Calculated properties

Q: What does HSEsol give for the (100) surface of La3Al2Sn2 (space group Immm) (8.8 Å film) (remark: doubtful: it includes the strain energy of another functional's geometry)?
A: The surface energy per unit area is 1.16 J/m^2.

Task: estimate the hybrid DFT (HSE06) result for tetragonal Rh$_{2}$CoAl$_{3}$(110) (space group P4/mmm, no. 123) (film thickness 8.3 Å) (remark: doubtful: it includes the strain energy of another functional's geometry).
Answer: surface energy per unit area 2.12 J/m^2

Task: estimate the DFT (PBEsol) result for rhombohedral V$_{3}$W$_{3}$Ge$_{2}$(10-10) (space group R32, no. 155) (film thickness 3.9 Å).
Answer: surface energy per unit area 2.71 J/m^2

Q: What does MEAM (force field) give for the (0001) surface of Pd3Cu (space group P63/mmc) (6.7 Å film)?
A: The surface energy per unit area is 1.34 J/m^2.

Q: What does GAM give for hexagonal TaMo$_{2}$CN$_{2}$(11-20) (space group P-6m2, no. 187) (film thickness 4.3 Å) (remark: doubtful: it includes the strain energy of another functional's geometry)?
A: The surface energy per unit area is 2.61 J/m^2.

Task: estimate the DFT (PBEsol) result for rhombohedral Nb$_{7}$Rh$_{6}$(10-11) (space group R-3m, no. 166) (film thickness 4.4 Å).
Answer: surface energy per unit area 2.78 J/m^2

Q: What does DFT (PBEsol) give for rhombohedral AgF$_{2}$H(11-20) (space group R-3m, no. 166) (film thickness 9.2 Å)?
A: The surface energy per unit area is 0.19 J/m^2.

Q: What does DFT-LDA give for rhombohedral Ti$_{2}$NbMoC$_{4}$(11-20) (space group R-3m, no. 166) (film thickness 4.6 Å) (remark: doubtful: it includes the strain energy of another functional's geometry)?
A: The surface energy per unit area is 3.85 J/m^2.

Task: estimate the DFT-LDA result for rhombohedral MgNi$_{2}$In$_{4}$(10-11) (space group R-3m, no. 166) (film thickness 7.4 Å) (remark: doubtful: it includes the strain energy of another functional's geometry).
Answer: surface energy per unit area 1.00 J/m^2

Q: What does MS-B86bl give for hexagonal Sc$_{6}$PtSe$_{2}$(10-10) (space group P-62m, no. 189) (film thickness 12.9 Å) (remark: doubtful: it includes the strain energy of another functional's geometry)?
A: The surface energy per unit area is 0.67 J/m^2.

Q: What does PET-MAD-S 1.6 (machine-learned potential) give for orthorhombic YRh$_{2}$Bi$_{2}$(010) (space group Pmmn, no. 59) (film thickness 4.7 Å)?
A: The surface energy per unit area is 0.70 J/m^2.

Task: estimate the DFT (PBEsol) result for rhombohedral IrAlF$_{6}$(10-10) (space group R-3, no. 148) (film thickness 4.3 Å).
Answer: surface energy per unit area 0.66 J/m^2

Task: estimate the DFT (r2SCAN) result for tetragonal Hf$_{4}$MoPd(110) (space group P4/mmm, no. 123) (film thickness 4.7 Å).
Answer: surface energy per unit area 1.85 J/m^2

Q: What does DFT (r2SCAN) give for monoclinic YWO$_{4}$(010) (space group C2/c, no. 15) (film thickness 10.9 Å)?
A: The surface energy per unit area is 0.85 J/m^2.

Q: What does EAM (force field) give for tetragonal Fe$_{5}$Co$_{3}$PtNi(110) (space group P4mm, no. 99) (film thickness 7.7 Å)?
A: The surface energy per unit area is 1.92 J/m^2.

Q: What does optB88-vdW give for monoclinic Sc$_{4}$FeTe(010) (space group C2/c, no. 15) (film thickness 12.1 Å) (remark: doubtful: it includes the strain energy of another functional's geometry)?
A: The surface energy per unit area is 0.89 J/m^2.